Calculated properties

Q: What does r2SCAN+rVV10//rev-vdW-DF2 give for CH3NH(a) → CH3N(a) + H(a) on the Si-terminated (112) face of the tetragonal polymorph of WSi2 (remark: not checked against measurements)?
A: The ΔE_rxn (species adsorbed separately) is -0.12 eV.

Task: estimate the r2SCAN+rVV10//rev-vdW-DF2 result for the reaction CHCHO* → HCO* + CH* on Ni(111) (remark: not checked against measurements).
Answer: ΔE_rxn (species adsorbed separately) 0.40 eV

Task: estimate the r2SCAN+rVV10 result for the reaction Hf(NMe2)4 → C8H23HfN4* + H* (by C-H scission; Hf(NMe2)4 = tetrakis(dimethylamido)hafnium) at a full inhibitor layer of ethanethiol (bound by EtSH → C2H5S* + ½ H2; 6.1 per nm²), less one molecule per cell, on Cu(111) (clean surface) (1.48 nm² of surface per supercell) (remark: not checked against measurements; a product has no bond to the surface, and might desorb).
Answer: ΔE_rxn (separated reactants → adsorbed products) 0.20 eV

Q: What does r2SCAN+rVV10 give for the reaction Si-N + H2S → Si-SH + H-N of one molecule with one Si-N bond in a-SiCN:H (39 at.% H, Si36N22C28H54) (attack at Si bearing 1 N and 3 C, one 1.75 Å bond chosen as representative, leaving N attached to 3 Si with its other bonds 119° and 143° from it) (remark: this method missed its lab check on reaction energies; the glass is a bond-switching model)?
A: The energy of the product minus that of the free molecule plus the empty glass is 0.23 eV.

Q: What does optB88-vdW//rev-vdW-DF2 give for the reaction CpH* → (Cp)* + H* on Si-terminated hexagonal MoSi2(10-11) (remark: not checked against measurements)?
A: The ΔE_rxn (species adsorbed separately) is 0.26 eV.

Task: estimate the r2SCAN+rVV10//rev-vdW-DF2 result for CH3NCH2(a) → CH2NCH2(a) + H(a) on HfN(100)-Hf/N (remark: not checked against measurements; the program warned about an electronic state).
Answer: ΔE_rxn (species adsorbed separately) 0.32 eV

Task: estimate the HSE06-D3(BJ)//r2SCAN+rVV10 result for the reaction O-H* + Ru(EtCp)2 → O-Ru(EtCp)* + EtCpH (Ru(EtCp)2 = bis(ethylcyclopentadienyl)ruthenium) at a full inhibitor layer of aniline (bound by aniline + OH* → C6H6N* + H2O; 4.2 per nm²), less one molecule per cell, on a-HfO2 with a surface OH coverage of 6.7 per nm² (1.19 nm² of surface per supercell) (remark: not checked against measurements; one patch of a glass that a learned potential made).
Answer: ΔE_rxn (separated reactants → adsorbed products) 0.94 eV and overall energy change of reaction from isolated reactants to isolated products 1.62 eV

Task: estimate the optB88-vdW//r2SCAN+rVV10 result for the reaction Si(nBu)(OH)3 → C4H11O3Si* + H* (by O-H scission, opening one of the surface's Si-O bonds; Si(nBu)(OH)3 = butyltrihydroxysilane) on methylated amorphous SiO2 (a model of SiOCH), with 2.8 Si-CH3 and 1.4 OH per nm² (1.45 nm² cell) (remark: not checked against measurements; one patch of a glass that a learned potential made; the slab may have a lower form).
Answer: ΔE_rxn (separated reactants → adsorbed products) -1.55 eV